Calculated properties

crystal & symmetry & method & remark & enthalpy of formation [eV atom⁻¹] & expt. \\
\hline
BaMn2P2 & I4/mmm & rev-vdW-DF2 & - & -0.8 & - \\
Au$_2$Er & I4/mmm, No. 139 & DFT (PBEsol) & - & -0.9 & - \\
Cs2Hg3S4 & Ibam & HSE06+D3 & - & -0.8 & - \\
W5B21 & P63/m & r2SCAN+D3 & - & -0.2 & - \\
B$_2$Bi$_4$O$_9$ & P2$_1$/c, No. 14 & HSEsol & - & -1.7 & - \\
lithium gadolinium fluoride & I4$_1$/a, No. 88 & HSE06 hybrid DFT & - & -3.9 & - \\
Mg2Pb & Fm-3m & revPBE & - & -0.1 & formation enthalpy = -12.6 kcal/mol \\
Y3Ga5O12 & Ia-3d & BLYP & - & -2.6 & - \\
beta-selenium tetrachloride & - & HSE06 hybrid DFT & it relaxed far from the starting structure & -0.3 & formation enthalpy = -189.54 kJ/mol (298 K) \\
full-Heusler NbNi$_2$Sn & - & r2SCAN+D3 & - & -0.2 & - \\
europium oxysulfate & C2/c, No. 15 & LAK & - & -2.5 & - \\
GeIn$_2$Li$_2$Se$_6$ & Cc, No. 9 & r2SCAN meta-GGA & - & -0.8 & - \\